Calculated properties

[HSE06] Cs2Cd2SPo2 (C2/m, no. 12), (010)-oriented surface, thickness t = 9.4 Å: computed smallest direct gap = 2.155 eV
[HSE06] ordered Ba0.8Ca0.2Te (R-3m, no. 166), (11-20)-oriented surface, thickness t = 4.8 Å: computed smallest direct gap = 3.114 eV